Formula	Case	Functional	Result
protolytic elimination of HF from SiF₄ + (CH₃)₃CNH₂ to form SiF₃NHC(CH₃)₃ in the gas phase	-	ωB97X-D3(BJ)	distance between the Si and F atoms of the reacting bond in the first reactant 1.57 Å; Mayer bond order of the reacting Si-F bond in the first reactant 1.20; Hirshfeld partial charge on the Si atom of the first reactant 0.69 e; R_H–N (reacting bond in reactant 2) 1.02 Å; Mayer bond order in reactant 2 of the H–N bond involved in the reaction 0.99
TS of the protolysis SiF₄(g) + CH₃CH(CH₃)OH(g) → SiF₃OCH(CH₃)₂(g) + HF(g)	singlet path	ωB97X-D3(BJ)	breaking silicon–fluorine bond distance 1.94 Å; Mayer bond order of the breaking Si–F bond 0.59; breaking hydrogen–oxygen bond distance 1.18 Å; Mayer bond order of the breaking H–O bond 0.47; length of the forming Si–O bond 1.72 Å; Mayer bond order of the developing silicon–oxygen bond 0.90
the product complex of the gas-phase ligand exchange TiF4 + SiCl(CH3)3 → TiClF3 + SiF(CH3)3	singlet	ωB97X-D3(BJ)	r_Si–F (bond formed during the reaction) 1.66 Å; Mayer bond index of the Si-F bond that the reaction creates 0.82